Crystal; Symmetry; Case; Functional; Remark; Result
pristine Mo(110); -; "surface Mo atom (bonded to 10 Mo, and to 2 C of the adsorbate; 0.1 Å above the adsorbate-free surface's top heavy atom) beside reacted hexafluorobutadiene (split into C4F4 (on Mo) and 2 × F (on Mo)), θ = 0.89 nm⁻²"; RPBE ΔSCF on r²SCAN+rVV10 geometries; "its lab check passed, but had no case like this; other products may be lower"; "molybdenum 3d5/2 electron binding energy below the Fermi level after calibration against a single experimental peak 227.72 eV; Mo 3d5/2 chemical shift referenced to the substrate's own Mo 3d5/2 line -0.18 eV"
quartz (silica); P3₂21, no. 154; P_Si–Hᵢ complex, charge 0, C1 symmetry, local vibrational mode: the 2nd highest of 6, a bend or wag of H across its bond to P; r2SCAN meta-GGA; -; ¹⁶O → ¹⁸O isotope shift of the harmonic frequency for an O atom 1.60 Å from the defect P atom -4.2 1/cm
polar orthorhombic (Pca21) ZrO2 with La on 3.12% of the cation sites, Y on 3.12% of the cation sites and compensating vacancies on 1.56% of the O sites; -; stress-free, one quasi-random Zr30LaYO63 cell, uniform polarization reversal through the tetragonal structure; r²SCAN+rVV10; "this method missed its lab check; real films switch at far lower fields"; "Ec,int from the path's maximum slope, forward direction 8.3 MV/cm; Ec,int from the path's maximum slope, backward direction 5.0 MV/cm"
Se-site Au in free-standing 1T-PtSe₂ single layer; -; -; HSE06 hybrid DFT; "depends on the cell's size; a hybrid suits the metal reservoir poorly; a lower bound, as the guest's own compounds aren't counted; not checked against measurements"; "defect formation energy in the neutral charge state, Pt-rich limit, bulk fcc Au as the Au reservoir 1.39 eV; defect formation energy in the neutral charge state, Se-rich limit, bulk fcc Au as the Au reservoir 2.17 eV"
orthorhombic rhodium silicide; Pnma, no. 62; V_RhV_Si; r2SCAN meta-GGA; "not checked against measurements; a lower path may exist"; "migration volume along b -1.8 Å^3; ν0 (Vineyard), b-axis hop 220 THz; absolute value of the imaginary vibrational frequency of the transition state for the hop along b 2.7 THz"
one Ga atom on free-standing graphene with a divacancy; -; -; rev-vdW-DF2 on r²SCAN+rVV10 geometries; "not checked against measurements; leaving the opening costs more"; permeation barrier across the sheet, referenced to the lowest-energy site 2.27 eV
4-layer MoS₂ with AbA CaC AbA BaB stacking; -; bottom-up stacking notation, uppercase anions; r²SCAN+rVV10; not checked against measurements; "avg. ESP at layer 2 atoms minus avg. ESP at layer 1 atoms (bottom-up numbering) 61.8 mV; interlayer electron transfer from layer 1 up to layer 2 -1.82 ×10¹² cm⁻²; avg. ESP at layer 3 atoms minus avg. ESP at layer 2 atoms (bottom-up numbering) -55.7 mV; interlayer electron transfer from layer 2 up to layer 3 1.79 ×10¹² cm⁻²; avg. ESP at layer 4 atoms minus avg. ESP at layer 3 atoms (bottom-up numbering) -8.5 mV; interlayer electron transfer from layer 3 up to layer 4 0.05 ×10¹² cm⁻²"
cuprite cuprous oxide; -; Nᵢ defect, under the most favourable growth conditions for the dopant, Δμ_N = -1.03 eV relative to the elemental phase; r²SCAN with HSE06 band edges; "a lower state may be missing; the defect may not keep this charge in a larger cell; an unsure finite-size correction; not checked against measurements"; formation energy at the VBM for charge state -3 10.41 eV
a-HfO₂ with 6.7 F/nm²; -; reaction Hf(HCOO)2* + 2 F* → Hf vacancy + HfF2(HCOO)2(g) at a top Hf atom (originally bonded to 5 F and 1 O), 1.19 nm² supercell; RPBE//r²SCAN+rVV10; "not checked against measurements; one patch of a glass that a learned potential made; the surface is metastable, as it has a lower form"; energy to desorb the etch product 2.07 eV
coherently strained Rh on Ta(100); -; 3 monolayers; r²SCAN+rVV10; -; "work function 4.17 eV; shortest bond from the contact layer to a substrate Ta atom 2.67 Å; Bader charge per atom in the first layer -0.75 e; layer-resolved Hirshfeld spin moment per atom of the top layer, absolute value 0.00 μ_B; surface-layer d-band centre with respect to the Fermi level -1.59 eV"
cubic ruthenium aluminide; Pm3̄m, no. 221; freestanding NW (wire axis ∥ [111], D = 0.96 nm), 28 atoms per unit cell, composition Al₁₄Ru₁₄, T = 300 K, transport along the wire axis; RPBE on rescaled r²SCAN geometries; "not checked against measurements; functionals differ widely on its moments"; "Sharvin conductance 5.25 G₀; ballistic conductance per unit cross-sectional area 0.552 ×10¹⁵ S/m²; Sharvin conductance per unit area relative to the bulk value 0.409; conductivity relative to bulk at the same constant relaxation time 0.180; relative contribution of the majority spin channel to the total ballistic conductance 46 %"
dissociation of adsorbed PH₃ into adsorbed PH₂ and adsorbed H on the Ru/Si-terminated (110) surface of CsCl-type RuSi; -; -; rev-vdW-DF2; not checked against measurements; ΔE of reaction with adsorbates at infinite separation -0.16 eV
Si0.5Ge0.5(100), with OH on each dimer's Si and H on its Ge, on alternate sides of the row; -; "C atom (in CO2; bonded to 2 O, and to Ge of the surface) of reacted CO2 (inserted into a surface Ge-Si bond), coverage 0.82 per nm²"; PBEsol ΔSCF on r²SCAN+rVV10 geometries; "one random arrangement of the alloy; other products may be lower; less sure, as electrons probably drifted into a level that the hole pulls down"; EB(C 1s) (adsorbate-free surface E_vac = 0, calibrated to one experimental line) 291.88 eV
Cu_2 on TiN(111):F, with F in all sites of the next N layer; -; unreacted with the surface; DFT (PBEsol); "the same calculation in r2SCAN+rVV10 missed its lab check; an idealized termination"; energy of the heaped or upright form less the flat-lying form -0.24 eV
the aqueous conversion of [Ba(HO2)(H2O)8]⁺ (capped square antiprismatic, singlet, ligand bound by 1 O, protonated at O) to [Ba(HO2)(H2O)7]⁺ (square antiprismatic, singlet, ligand bound by 1 O, protonated at O); -; "balanced by liquid water; ligand, in any protonation state: peroxide"; r²SCAN-D4/SMD//B3LYP-D4 with no outer waters; not checked against measurements; standard Gibbs energy change (ΔG°, 25 °C) 0.3 kJ/mol
an O vacancy with 2 N in place of 2 O beside it near the interface of amorphous Al2O3 on amorphous InGaZn4O7; -; 0.1 Å into the amorphous Al2O3 from interface 1; HSE06 hybrid DFT; "one site in one model; the defect moves or rebonds away from this site; this method missed its lab check"; isotropic 14N hyperfine splitting constant of the atom bearing the most spin density, in the +3 charge state 35.9 MHz